Simulation summary

GaLiSSe (I2₁2₁2₁, No. 24) by HSE => formation energy -1.1 eV per atom
ZrTaC (P3m1, No. 156) by LDA => formation energy -0.6 eV per atom
SnInAg (R3̄m, No. 166) by r²SCAN => formation energy 0.1 eV per atom
A15 GaNb₃ by mBEEF => formation energy -0.2 eV per atom
SnCoCl₄F₂ (P1̄, No. 2) by r²SCAN => formation energy -1.5 eV per atom
Pd2InAl (Fm-3m) by SevenNet-0 (machine-learned potential) => formation energy -0.7 eV per atom
YNiAg (Cmcm) by r2SCAN+rVV10 => formation energy -0.3 eV per atom
AlCoMn (P4/nmm, No. 129) by rMS-RPBEl => formation energy -0.2 eV per atom